Compound & Symmetry & Case & Method & Remark & Total net spin on selenium atoms [electrons] & Total net spin on silicon atoms [electrons] & Total net spin on tellurium atoms [electrons] \\
\hline
diamond cubic silicon & Fd-3m & tellurium-selenium pair (Te(Si)–Se(Si)), q = +1, S = 1/2, approximately C_3v symmetry & r2SCAN on HSE06 geometries & probably depends on the cell's size; sensitive to the k-mesh & 0.02 & 0.97 & 0.01 \\